First-principles data

| Formula | Case | Theory | Remark | Segregation energy from its most stable site in bulk Rh (negative if bound) (mean per solute atom) [eV] |
|---|---|---|---|---|
| C at the asymmetric 52.2° grain boundary (3 -4 0)/(2 -11 10) (Σ75) in fcc Rh | putative ground state, 1.85 solutes/nm² | PBEsol | not checked against measurements | -0.76 |